Crystal & Symmetry & Theory & Result \\
\hline
K3Cr4F12 & R-3m, rhombohedral & r2SCAN+U & crystallographic density Dx 3.36 g/cm3; energy above the convex hull of competing phases 28 meV atom⁻¹ \\
CsHgCl3 & P63/mmc & r2SCAN meta-GGA & enthalpy of formation -1.42 eV/atom \\
YGe2SbSe6 & R3, rhombohedral & rev-vdW-DF2 & calculated ΔE (lowest direct gap − fundamental gap, free-standing 1L) 0.33 eV; ionisation energy of a free-standing layer 5.91 eV; vacuum potential step across an isolated monolayer 0.00 eV; calculated bandgap difference ΔEg (isolated layer minus bulk crystal) 0.18 eV; 2D magnetization M2D of a freestanding layer 0 μB per nm² \\
CuAl2-type FeSn2 & - & DFT (PBE) & crystallographic density Dx 8.48 g/cm3; energy above the convex hull of competing phases 14 meV atom⁻¹; cohesion energy 3.74 eV/atom; total density of states (TDOS) at EF 0.28 per eV per atom \\
Li2V2O5(SO4) & Cc & r2SCAN+U & volume per atom 13.0 Å3/atom \\
Li4CuAlS4 & P21/m, monoclinic & DFT (PBE) & total magnetic moment per atom 0.00 μB/atom \\
YNiO3 & R-3 & r2SCAN+U & volume per atom 10.5 Å3/atom \\
Li3BO3 & R3, rhombohedral & r2SCAN meta-GGA & total magnetic moment per atom 0.00 μB/atom \\